First-principles data

an N vacancy close to the SiO2/GaN interface for the two polar orientations of GaN (5.9 Å into GaN from interface 2, N-polarity (000-1) face of GaN touching SiO2, 4 bonds to Ga) was studied in HISS (remark: one site in one model; a metastable level in HSE06; not converged with the cell's size; the same calculation in HSE06 missed its lab check), where its (+3/+2) charge transition level above the VBM of GaN equals 0.92 eV.